| formula | space group | method | remark | result | experiment |
|---|---|---|---|---|---|
| Zr₆In₃CAs₂ | Cm | DFT-r2SCAN | - | density 6.838 g/cm^3; average nearest-neighbor distance 2.571 Å; unit cell dimension a 6.238 Å; lattice parameter b 10.82 Å; c-axis lattice parameter 7.869 Å; lattice angle β of the conventional cell 105.5 deg | - |
| LiBeZrAu | F-43m | DFT-r2SCAN | - | density 8.265 g/cm^3; average nearest-neighbor distance 2.707 Å; unit cell dimension a 6.252 Å; mean distance between the beryllium site and the 8 closest atoms 2.707 Å | - |
| chalcopyrite CdGeAs₂ | - | DFT-r2SCAN | - | density 5.504 g/cm^3; average nearest-neighbor distance 2.496 Å; unit cell dimension a 5.981 Å; c-axis lattice parameter 11.30 Å; mean distance between the cadmium site and the 4 closest atoms 2.647 Å | density 5.6 g/cm³ (crystalline state), a = 5.943, c = 11.217 Å (chalcopyrite, 298 K) |
| MgYPdAg | F-43m | DFT-r2SCAN | - | density 6.796 g/cm^3; average nearest-neighbor distance 2.962 Å; unit cell dimension a 6.841 Å; mean distance between the yttrium site and the 14 closest atoms 3.158 Å | - |
| ordered BeMgSe₀.₅Te₁.₅ | R3m | DFT-r2SCAN | - | density 4.183 g/cm^3; average nearest-neighbor distance 2.479 Å; unit cell dimension a 4.175 Å; c-axis lattice parameter 41.69 Å; mean distance between the beryllium site and the 4 closest atoms 2.484 Å | - |
| ordered Mg₀.₅Cd₀.₅S₀.₅Se₀.₅ | P6₃mc | DFT-HSE06 | - | density 3.985 g/cm^3; average nearest-neighbor distance 2.536 Å; unit cell dimension a 4.172 Å; c-axis lattice parameter 13.70 Å; mean distance between the magnesium site and the 4 closest atoms 2.526 Å | - |
| Hf₂ZrPt₃Ni₃Zn₃ | Imm2 | DFT-r2SCAN | - | density 12.85 g/cm^3; average nearest-neighbor distance 2.688 Å; unit cell dimension a 4.399 Å; lattice parameter b 13.21 Å; c-axis lattice parameter 6.254 Å; mean interatomic distance between hafnium and its 8 nearest neighbouring atoms 2.691 Å | - |
| Mn₂Al | I4/mcm | DFT-r2SCAN | not the ground state; doubtful | density 6.204 g/cm^3; average nearest-neighbor distance 2.112 Å; unit cell dimension a 5.525 Å; c-axis lattice parameter 4.800 Å; mean distance between the aluminum site and the 10 closest atoms 2.471 Å | - |
| ordered Mg₀.₈Zn₀.₂S₀.₂Se₀.₈ | R3m | DFT-r2SCAN | - | density 3.416 g/cm^3; average nearest-neighbor distance 2.499 Å; unit cell dimension a 4.121 Å; c-axis lattice parameter 50.61 Å; mean distance between the magnesium site and the 4 closest atoms 2.536 Å | - |
| SrMgZn₂H₄F₄ | Cmmm | DFT-HSE06 | - | density 3.649 g/cm^3; average nearest-neighbor distance 1.864 Å; unit cell dimension a 5.692 Å; lattice parameter b 7.093 Å; c-axis lattice parameter 7.275 Å; mean interatomic distance between fluorine and its 2 nearest neighbouring atoms 2.224 Å | - |
| ordered Au₂AgZn₀.₅Cd₀.₅ | I4/mmm | DFT-r2SCAN | - | density 14.17 g/cm^3; average nearest-neighbor distance 2.854 Å; unit cell dimension a 4.199 Å; c-axis lattice parameter 15.71 Å; mean interatomic distance between zinc and its 12 nearest neighbouring atoms 2.879 Å; mean interatomic distance between cadmium and its 12 nearest neighbouring atoms 2.879 Å | - |
| anti-B-sesquioxide-type Mg₃N₂ | - | DFT-r2SCAN | - | density 2.914 g/cm^3; average nearest-neighbor distance 2.086 Å; unit cell dimension a 13.24 Å; lattice parameter b 3.284 Å; c-axis lattice parameter 8.076 Å; lattice angle β of the conventional cell 100.7 deg | Mg3N2 (Ia-3): density 2.712 g/cm³ (298 K) |
| MoS3 | P63 | DFT-r2SCAN | - | density 3.754 g/cm^3; average nearest-neighbor distance 2.195 Å; unit cell dimension a 6.025 Å; c-axis lattice parameter 5.407 Å; S-site bond distance averaged over the first neighbor shell 2.195 Å | - |
| α-cristobalite GeO₂ | - | DFT-PBEsol | - | density 3.898 g/cm^3; average nearest-neighbor distance 1.753 Å; unit cell dimension a 4.981 Å; c-axis lattice parameter 7.185 Å; mean interatomic distance between germanium and its 4 nearest neighbouring atoms 1.754 Å | a = 4.99, c = 7.06 Å (α-cristobalite type); GeO2 (phase not stated): density 4.228 g/cm³ (298 K) |
| WZr₂TiN₄ | Pmm2 | DFT-r2SCAN | - | density 9.034 g/cm^3; average nearest-neighbor distance 2.180 Å; unit cell dimension a 3.008 Å; lattice parameter b 5.504 Å; c-axis lattice parameter 5.220 Å; mean distance between the tungsten site and the 6 closest atoms 2.151 Å | - |
| Zr₃Ta₂Al | Cmmm | DFT-r2SCAN | - | density 9.070 g/cm^3; average nearest-neighbor distance 2.973 Å; unit cell dimension a 4.438 Å; lattice parameter b 13.85 Å; c-axis lattice parameter 3.948 Å; mean interatomic distance between tantalum and its 8 nearest neighbouring atoms 3.001 Å | - |
| Rb₄HICl₂ | Cmmm | DFT-r2SCAN | - | density 3.015 g/cm^3; average nearest-neighbor distance 3.232 Å; unit cell dimension a 9.479 Å; lattice parameter b 13.35 Å; c-axis lattice parameter 4.707 Å; mean interatomic distance between chlorine and its 6 nearest neighbouring atoms 3.348 Å | - |
| Al₅N₃PAs | Imm2 | DFT-r2SCAN | - | density 3.338 g/cm^3; average nearest-neighbor distance 2.067 Å; unit cell dimension a 3.473 Å; lattice parameter b 3.474 Å; c-axis lattice parameter 23.33 Å; Al-site bond distance averaged over the first neighbor shell 2.080 Å | - |
| Ba₄ZnAl | P4/mmm | DFT-r2SCAN | - | density 3.950 g/cm^3; average nearest-neighbor distance 3.527 Å; unit cell dimension a 4.180 Å; c-axis lattice parameter 15.44 Å; Ba-site bond distance averaged over the first neighbor shell 4.013 Å | - |
| YRhSe | F-43m | DFT-r2SCAN | - | density 7.227 g/cm^3; average nearest-neighbor distance 2.724 Å; unit cell dimension a 6.290 Å; mean distance between the selenium site and the 4 closest atoms 2.724 Å | - |
| W₃Ru₅ | P6̄m2 | DFT-r2SCAN | - | density 15.21 g/cm^3; average nearest-neighbor distance 2.702 Å; unit cell dimension a 2.752 Å; c-axis lattice parameter 17.59 Å; mean distance between the tungsten site and the 12 closest atoms 2.744 Å | - |
| ScHfSb | P4/nmm | DFT-r2SCAN | - | density 8.368 g/cm^3; average nearest-neighbor distance 2.953 Å; unit cell dimension a 4.200 Å; c-axis lattice parameter 7.767 Å; mean distance between the antimony site and the 9 closest atoms 3.007 Å | - |
| Hf2NSe | P63/mmc | DFT-r2SCAN | - | density 12.12 g/cm^3; average nearest-neighbor distance 2.390 Å; unit cell dimension a 3.419 Å; c-axis lattice parameter 12.18 Å; mean distance between the nitrogen site and the 6 closest atoms 2.266 Å | - |
| Cs₃TaO₂S₂ | Imm2 | DFT-PBEsol | - | density 3.932 g/cm^3; average nearest-neighbor distance 2.402 Å; unit cell dimension a 6.616 Å; lattice parameter b 10.87 Å; c-axis lattice parameter 7.936 Å; mean distance between the tantalum site and the 2 closest atoms 1.816 Å | - |